DFT results

With transition-state theory on r²SCAN+rVV10, we obtain for tetrakis(dimethylamido)hafnium adsorbed on a full inhibitor layer of (dimethylamino)dimethyl(3,3,3-trifluoropropyl)silane (bound by SiMe2(C2H4CF3)(NMe2) + H* → SiC5H10F3* + C2H7N; 1.7 per nm²), less one molecule per cell, on OH-terminated amorphous HfO₂ (6.7 OH nm⁻²) (in-plane cell area 1.19 nm², pressure of the gas 10 Pa) (remark: not checked against measurements; one patch of a glass that a learned potential made; with estimated vibrations) a log10(θ) at adsorption-desorption equilibrium for the intact molecule, 250 °C, reactions ignored of -3.0.